First-principles data

Formula & Symmetry & Case & Functional & Remark & Result \\
\hline
monoclinic HfO₂ & P2₁/c & Al dopant on a Hf site neighboring H in an interstitial position (Al_Hf–Hᵢ), total spin moment of 1 μB in the -1 charge state and 0 μB in the -2 charge state, with a metastable structure in the -1 charge state & HISS & one charge is never the lowest (negative U); it has rearranged away from the named sites; such values missed their lab check & vertical luminescence energy for conduction-band electron capture, initial defect charge -1 1.11 eV; vertical defect-to-conduction-band transition energy, initial charge -2 5.06 eV \\
amorphous SiO₂ surface with an OH density of 4.1 nm⁻² & - & reaction O-[C4H12NSi]* + Ru(dmpd)2 → O-Ru(dmpd)* + [C4H12NSi]dmpd (Ru(dmpd)2 = bis(2,4-dimethylpentadienyl)ruthenium) at a full inhibitor layer of bis(dimethylamino)dimethylsilane (bound by SiMe2(NMe2)2 + H* → SiC4H12N* + C2H7N; 2.1 per nm²), less one molecule per cell,, surface cell area 1.45 nm², p = 10 Pa & transition-state theory on HSE06-D3(BJ)//r2SCAN+rVV10 & not checked against measurements; from a constrained structure, not a true saddle; one patch of a glass that a learned potential made; the reference layer relaxed to a lower form; the slab has a lower form; with estimated vibrations & log10 of the rate constant from the adsorbed state in s⁻¹ at 250 °C -33.0 \\
amorphous Ga-Zn-O with Ga:Zn = 1:1 & - & Zn atom (neighbours O at 1.88, 1.96 and 2.08 Å; nearest metal Ga at 2.58 Å; 2.09 Å from the defect) at an O vacancy (charge +1; the missing O was bonded to 2 Ga and 1 Zn; nearest metals Ga at 1.5 Å, Ga at 2.0 Å, Zn at 2.1 Å, Ga at 3.3 Å and Ga at 3.4 Å) & DFT-r2SCAN & a learned potential made the glass; this form is never the stable one in HSE06 & s contribution to the local spin moment in the PAW sphere 0.048 electrons; p-projected spin density integrated over the atomic PAW sphere 0.060 electrons; n_d↑ − n_d↓ in the atom's PAW sphere 0.020 electrons \\
Ir(111) with its terrace covered by 1.0 O per nm² & - & etch step *IrO + *O → IrO2(g) (the Ir is an adatom, and takes O from the terrace), 1.02 nm² surface cell & r2SCAN+rVV10 & not checked against measurements; a structure isn't fully relaxed; the open-shell product is less sure & desorption energy of the gaseous product relative to its most stable adsorbed state found 4.40 eV \\
O_i in a-In-Ga-O (In:Ga = 2:1) & - & peroxide site, bond lengths at q = 0: O(1)–Ga 1.90 Å, O(1)–In 2.28 Å, O(2)–Ga 1.89 Å, O(2)–In 2.48 Å & DD-PBE0 & a learned potential made the glass; not checked against measurements, and a related check on crystals missed; a single hole may be bound too weakly; one site in one model; a lower form of another sort isn't counted & (1-/0) CTL below the CBM 0.57 eV; (2-/1-) CTL below the CBM 1.42 eV; (1-/0) CTL above the VBM 2.59 eV; (2-/1-) CTL above the VBM 1.74 eV \\
amorphous Al₂O₃/monolayer WSe₂ stack & - & O atom (bonded to 1 H at 0.97 Å and 2 Al at 1.84 to 1.96 Å; 1.3 Å into the amorphous Al2O3 from the interface) in a stack & HSE06 on HSE06+D3(BJ) geometries & one small model of the interface & net charge on O from ground-state IAO population analysis -0.78 e \\
an isolated pair of neutral Ca and Sc atoms & - & lowest electronic state found, relative to the separate atoms & scalar-relativistic LDA & not checked against measurements & interatomic potential at 1.8 Å 2.773 eV; interatomic potential at 2 Å 0.887 eV; interatomic potential at 2.2 Å 0.056 eV; interatomic potential at 2.4 Å -0.360 eV; interatomic potential at 2.6 Å -0.627 eV; interatomic potential at 2.8 Å -0.785 eV \\
clean Si(001)-2×1, strained by +1.5% in its plane & - & reaction S (adatom) + Si (top layer) → S (top layer) + Si (adatom) (incorporation of an adatom), 2.44 nm² cell & r2SCAN+rVV10 & - & mean length of the bonds between the sulfur adatom and neighbouring substrate atoms 2.17 Å; average S–substrate bond length for S incorporated in the top layer 2.36 Å \\
clean Rh(111) & - & surface Rh atom (bonded to 9 Rh, and to C of the adsorbate; 0.1 Å above the adsorbate-free surface's top heavy atom; one of 4 alike) beside intact adsorbed hexafluorobutadiene, at a coverage of 1.01/nm² & r2SCAN ΔSCF on r2SCAN+rVV10 geometries & its lab check passed, but had no case like this & E_B(Rh 3d5/2) (E_F = 0, calibrated to one experimental line) 307.19 eV; Rh 3d5/2 core-level shift with respect to the substrate line -0.03 eV; Rh 3d5/2 BE shift from the substrate line (initial-state part only) -0.36 eV; relaxation contribution to the Rh 3d5/2 chemical shift with respect to the substrate peak 0.33 eV \\
Ru & P6₃/mmc & solute In on the (0001) surface, close-packed A step with fourfold microfacet, stepped (011̄9) without reconstruction (A and B steps alternate, average terrace width 10.5 Å), substitutional In_Ru in the topmost layer at the terrace center, 8.1 Å of step per In & DFT-PBEsol & - & height relative to the unrelaxed terrace 0.45 Å; minimum In-Ru distance 2.81 Å \\
amorphous InGaZnO4 (cooled at 270 K/ps) & - & In atom (bonded to 5 O; 2.84 Å from the defect) at interstitial H (charge -1; as a hydroxyl; nearest metals Zn at 2.4 Å, Zn at 2.5 Å, In at 2.7 Å, In at 2.8 Å and Ga at 3.2 Å) & DFT-r2SCAN & not checked against measurements; a learned potential made the glass; metals trap two of the electrons, and in HSE06 such forms are almost never as stable as charge +1; without the cell's charged background, about 0.2 eV higher per unit of positive charge; with the core hole its sign may differ & In 1s binding energy shift in the initial-state approximation, relative to the In mean in the pristine film 0.39 eV; initial-state indium 1s core-electron binding energy minus that of the same atom without the defect 0.34 eV \\
bare, unpassivated (110) RuAl & - & C atom (bonded to N and 3 C) of intact adsorbed tBuNH2, at a coverage of 1.00/nm² & r2SCAN ΔSCF on r2SCAN+rVV10 geometries & not checked against measurements; the hole is probably overscreened in this small cell & core-level C 1s binding-energy shift (relative to C bonded to N and 3 C in gaseous tBuNH2, after adding the adsorbate-free surface's work function) -0.18 eV; final-state (screening) part of the C 1s shift (relative to C bonded to N and 3 C in gaseous tBuNH2, after adding the adsorbate-free surface's work function) -1.93 eV \\
SiH₃Cl* → SiH₂Cl* + H* on Si-terminated TiSi(210) (b < c < a) & - & - & rev-vdW-DF2 & - & Si-H bond length in the transition state (breaking bond) 2.07 Å; transition-state imaginary-mode wavenumber with immobile slab atoms, sign dropped 613 1/cm; net Bader charge of the adsorbate at the transition state -0.92 e; zero-point energy correction to the forward activation energy -0.09 eV \\
Cu_ad on the Al-terminated (111̄) surface of CuAl (C2/m) & - & top atoms rearranged to the lowest-energy geometry found in the as-cut cell, unit cell with β = 125° & DFT-PBEsol & the same calculation in r2SCAN missed its lab check on pure metals' adatoms; another, rearranged cut of this plane is lower; this form of the face wouldn't be stable in equilibrium & migration barrier parallel to [11̄0] 1.02 eV; E_a of diffusion ∥ [11̄0], formation energy included, stoichiometric crystal at 300 °C 1.44 eV; activation energy for migration across [11̄0] 1.14 eV; diffusion activation energy normal to [11̄0], including the defect formation energy, for the stoichiometric crystal at 300 °C 1.56 eV \\
single Ag atom on unsupported 1H-phase MoS₂ monolayer with a pore left by removing one Mo and its full shell of six S & - & - & rev-vdW-DF2 on r2SCAN+rVV10 geometries & the same calculation in r2SCAN+rVV10 missed its lab check; the empty opening is metastable & maximum binding energy over all sites, relative to the free atom (positive = bound) 4.41 eV; lowest-energy-site energy with respect to an adatom on the pristine monolayer -3.70 eV \\
the gas-phase ion-pair formation e⁻ + SnF3I → SnF3⁻ + I⁺ + e⁻ & - & - & PBE0-D3(BJ)//ωB97X-D3(BJ) & not checked against measurements & thermochemical reaction threshold ΔE(0 K) 8.80 eV \\
Hf₀.₅Zr₀.₅O₂:Te (3.12 cat%) in the monoclinic P21/c phase & - & fully relaxed Zr₁₆Hf₁₅TeO₆₄ supercell, one special quasi-random structure & r2SCAN+rVV10 & not checked against measurements & shortest pseudocubic lattice parameter 5.122 Å; middle pseudocubic lattice parameter 5.210 Å; long-axis lattice parameter of the pseudocubic cell 5.295 Å \\
perovskite (SrTiO₃)_8 cell with N occupying 1 and F occupying 1 of the O positions & - & zero-stress geometry in P1, lowest-energy atomic arrangement found, axes chosen so that a_pc ≤ b_pc ≤ c_pc & PBEsol on r2SCAN+rVV10 geometries & not checked against measurements; its symmetry isn't settled & a-axis Born effective charge averaged over the Sr atoms 2.52 e; site-averaged b-axis Born effective charge of strontium 2.52 e; average dynamical effective charge of strontium in the c direction 2.60 e; a-axis Born effective charge averaged over the Ti atoms 7.00 e; site-averaged b-axis Born effective charge of titanium 7.01 e; average dynamical effective charge of titanium in the c direction 6.42 e \\
otherwise H-passivated Si(001)-2×1 surface with non-rebonded SB steps & - & reaction AsH3(g) → AsH2* + H* (dissociative adsorption) at two neighbouring atoms of a step's edge (bare Si and bare Si), 4.73 nm² surface cell & r2SCAN+rVV10 & - & ZPE correction to the activation barrier, relative to the adsorbed state -0.04 eV; ZPE correction to the transition state energy, referenced to the separated reactants 0.04 eV; change in the pre-reaction adsorption energy on including ZPE 0.08 eV; ZPE contribution to the overall reaction energy, from the separated reactants to the product 0.07 eV \\
amorphous TiO₂ surface with an OH density of 4.1 nm⁻² & - & reaction [C4H9S]* + TiCl4 → Cl* + [C4H9S]TiCl3 at a full inhibitor layer of butanethiol (bound by BuSH + OH* → C4H9S* + H2O; 2.7 per nm²), 1.46 nm² supercell & rev-vdW-DF2//r2SCAN+rVV10 & not checked against measurements; one patch of a glass that a learned potential made & reaction energy including product desorption, relative to the separated reactants 0.26 eV \\
amorphous In-Ga-Zn oxide (In:Ga:Zn = 5:1:6) & - & In atom (bonded to 4 O; to 5 O without the defect; 2.45 Å from the defect) at an O vacancy (charge 0; the missing O was bonded to 2 In and 2 Zn; nearest metals Zn at 2.1 Å, In at 2.3 Å, Zn at 2.3 Å, In at 2.5 Å and Zn at 2.9 Å) & HSE06 on r2SCAN geometries & such values missed their lab check, which had only other elements; a learned potential made the glass; it may ionize in a larger cell & ¹¹⁵In NQCC (C_Q) 386 MHz \\
an isolated pair of neutral Kr and Bi atoms & - & lowest electronic state found, classical scattering by the repulsive part of the potential, Kr striking Bi at rest, by laboratory energy & scalar-relativistic r2SCAN & not checked against measurements & nuclear contribution to the stopping cross section at 140 eV 331 eV Å²; nuclear contribution to the stopping cross section at 420 eV 618 eV Å²; nuclear contribution to the stopping cross section at 1401 eV 1160 eV Å²; nuclear contribution to the stopping cross section at 4203 eV 1880 eV Å² \\
loss of one H atom from adsorbed CH₃CHCH to the Al/Ir-terminated IrAl(110) surface, leaving CH₃CCH* and H* & - & - & harmonic transition-state theory on r2SCAN+rVV10//rev-vdW-DF2 & the same calculation in rev-vdW-DF2 missed its lab check on barriers & log10 of the forward rate constant in s⁻¹ at 200 °C 9.1; log10 of the forward rate constant in s⁻¹ at 300 °C 9.8; log10 of the forward rate constant in s⁻¹ at 400 °C 10.3; log₁₀(k_−1/s⁻¹), reverse step, per site with θ = 1 for each reacting adsorbate, T = 300 °C 2.0 \\
the reaction CpH* → (Cp)* + H* on Si-terminated hexagonal MoSi2(10-11) & - & - & harmonic transition-state theory on r2SCAN+rVV10//rev-vdW-DF2 & the same calculation in rev-vdW-DF2 missed its lab check on barriers & log10 of the forward rate constant in s⁻¹ at 200 °C 4.1; log10 of the forward rate constant in s⁻¹ at 300 °C 5.6; log10 of the forward rate constant in s⁻¹ at 400 °C 6.8; log₁₀(k_−1/s⁻¹), reverse step, per site with θ = 1 for each reacting adsorbate, T = 300 °C 6.1; common logarithm of the reaction probability per molecule striking the surface from the gas at 300 °C -0.1 \\
amorphous In-Ga-Zn oxide (In:Ga:Zn = 1:2:1) & - & Ga atom (bonded to 4 O; 2.95 Å from the defect) at an O vacancy holding two H (charge 0; as two H on metals; the missing O was bonded to 1 In, 2 Ga and 1 Zn; nearest metals Zn at 1.9 Å, Ga at 2.0 Å, In at 2.2 Å, Ga at 3.0 Å and Ga at 3.2 Å) & HSE06 on r2SCAN geometries & such values missed their lab check; a learned potential made the glass; includes a lasting rearrangement of the glass & ⁷¹Ga NMR quadrupolar coupling parameter C_Q 18.6 MHz \\
InMe3 adsorbed on hydroxylated bixbyite Y2O3(111), with 3.1 bridging OH per nm² & - & not dissociated, surface concentration 0.52E14 cm-2 & r2SCAN+rVV10 & - & shortest C-Y bond length between adsorbate and surface 2.93 Å; shortest In-O bond length between adsorbate and surface 2.17 Å; largest-magnitude change in In-C bond length on adsorption (signed) 0.088 Å \\
decomposition of surface-bound NH₃ to surface-bound NH₂ and H on Mo(110) with 2.7 coadsorbed CH₂CHCH₂ per nm² & - & surface cell area 1.12 nm² & RPBE//rev-vdW-DF2 & not checked against measurements & reaction energy with each species adsorbed separately -0.82 eV \\
chlorine substituting for silicon at the Σ5 (310)[001] symmetric tilt grain boundary in fluorite CoSi₂ & - & replacing the most tightly squeezed silicon atom, one solute atom for every 0.89 nm² & DFT-r2SCAN & not checked against measurements; the solute relaxes over 1 Å off that site & solute binding energy relative to a substitutional site in bulk CoSi₂, negative if bound -0.17 eV \\
Ge & Fd3̄m & coherent twin boundary on (111), 2% biaxial tensile strain in the plane & LDA on r2SCAN geometries & not checked against measurements & fault energy per unit area 41.4 mJ/m² \\
ruthenium aluminum boride Ru₄Al₃B₂ & P4/mmm & structure optimized with r2SCAN & LAK + Boltzmann transport with a constant mean free path & the same calculation in r2SCAN missed its lab check; the mean Hall coefficient's sign depends on the scattering that is assumed; so anisotropic that a polycrystal's value can lie far from the mean & low-field ordinary Hall constant at 295 K for a field applied along the a direction (positive if hole-like) 3.24 ×10⁻¹⁰ m³/C; low-field ordinary Hall coefficient R_H at 295 K for B ∥ c -8.63 ×10⁻¹⁰ m³/C; ordinary R_H at 295 K (low-field limit, directional average, negative if electron-like) -0.718 ×10⁻¹⁰ m³/C \\
β-Si3N4 & P63/m & Sn on Si's site, neutral & PBEsol (partly with r2SCAN force constants) + T-matrix & not checked against measurements; this method makes the pure crystal's conductivity far too high & frequency of resonant phonon scattering 3.8 THz \\
Gd-doped wurtzite GaN with Gd on 33.3% of cation sites & - & (0001) layer biaxially strained by +1%, one quasi-random Ga₃₂Gd₁₆N₄₈ structure, one polar domain & DFT (LDA) & not checked against measurements & C11 225 GPa; C12 122 GPa; C13 116 GPa; C33 215 GPa; C44 62 GPa \\